DFT results

| Compound | System | Functional | Remark | Segregation energy at the most favorable site relative to the corresponding bulk RuAl site, negative if segregating [eV] |
|---|---|---|---|---|
| silver replacing ruthenium at a Σ5 (310)[001] symmetrical tilt boundary in CsCl-structured RuAl | solute coverage of 1.18 nm⁻² | RPBE | not checked against measurements; the solute's site lies off the boundary plane | -0.12 |